Calculated properties

With an optimally tuned hybrid (PBE-based), we obtain for Cu₃TaTe₄ (copper tantalum telluride) (P4̄3m) an optimally tuned short-range exact-exchange fraction of 25.8 % and a quadratic spread of the Wannier function used to tune the functional of 3.33 Å².
With DFT (r2SCAN), we obtain for Ca₂RhCu₃ (R3̄m) a theoretical bandgap energy of 0.0 eV.
Calculations on orthorhombic caustic soda with r2SCAN+rVV10 yield an E_f of -1.5 eV atom⁻¹. When NaOH (Cmcm) is measured, the formation enthalpy is -427 kJ/mol (298 K).
With RPBE, we obtain for the (001) facet of Dy-123 (Dy-123) a RPBE ΔE_ads(*O) of 2.42 eV, an OH adsorption energy (RPBE) of 0.71 eV and a RPBE adsorption energy of O relative to that of OH of 1.71 eV.
Calculations on ilmenite-type MgGeO3 (R-3) with r2SCAN for the defects, against the other code's G0W0 band edges yield a Fermi-level limit for hole doping measured upward from the one-shot GW valence band top of 2.78 eV and an n-type pinning energy below the G0W0 conduction band minimum of 1.44 eV.
With PET-OMATPES scaled to r2SCAN, in a cluster expansion on structures that the potential relaxed and DFT didn't, we obtain for Fe6Ga2B (P-62m) (pair: Fe Ga) an antisite concentration at 1000 K from a DFT-scaled cluster expansion of a machine-learned potential of 0.0 % and an ordering energy ΔE_ord (CE of a machine-learned interatomic potential, with scaling to DFT) of 203 meV per atom.
With BEEF-vdW, on RPBE's structures, we obtain for the (001) surface of LaFeSi (P4/nmm) (slab: large) a H adsorption energy (BEEF-vdW) of -0.26 eV, a S adsorption energy (BEEF-vdW) of -3.17 eV and a BEEF-vdW adsorption energy of H relative to that of S of 2.91 eV.
With DFT (r2SCAN), we obtain for Zr₇SnO₁₆ (P1) a volume per atom of 11 Å3/atom.
With DFT (r2SCAN), we obtain for CrPt₂ (I4/mmm) an E_f of -0.4 eV atom⁻¹.
Calculations on GdHCl₂ (P2₁/m) with r2SCAN+rVV10 yield an E_f of -2.0 eV atom⁻¹.
With DFT (r2SCAN), we obtain for V_{Pr}⁰ in Pr₃Ir₄Si₄ (Immm) (remark: 4f moments left out) a change in net magnetic moment per vacancy of 0.00 μB.
Calculations on TiNb (Cmmm) with DFT (r2SCAN) yield a max. atomic moment of 0.81 μB, a volume magnetization μ0M of 0.37 T, an absolute DOS spin polarization at EF of 19 % and an E(lowest non-FM order) − E(FM) of 7 meV per magnetic atom.
Calculations on Al7VSi8O28 (P1) with DFT (r2SCAN) (remark: the magnetic order is undecided) yield a max. atomic moment of 1.44 μB, a volume magnetization μ0M of 0.05 T and an E(lowest non-FM order) − E(FM) of 0.0 meV per magnetic atom.
With HSE06, as a correction to r2SCAN, we obtain for the cubic PMW (110) surface (remark: about 1.1 eV less on a face of like energy; the crystal distorts in a learned potential) a HSE06 electron affinity of 3.49 eV and a HSE06 ionisation potential (IP) for the lowest-energy facet of 7.05 eV.
With DFT (r2SCAN), we obtain for IrBe₄Al (F4̄3m) a theoretical bandgap energy of 0.9 eV.
With DFT (r2SCAN), we obtain for the (301) surface of Fe5Ir4 (I4/mmm) (remark: on (301), O next to Fe, H to Ir) a DFT-r2SCAN reaction barrier for H₂O dissociation from the adsorbed molecular precursor of 0.63 eV, a r2SCAN activation energy for H₂O dissociation from the gas phase of 0.04 eV, a dissociative chemisorption energy of H₂O with fragments on neighbouring sites at the r²SCAN level of -1.56 eV and a r2SCAN saddle-point energy for H₂O dissociation of 0.043 eV.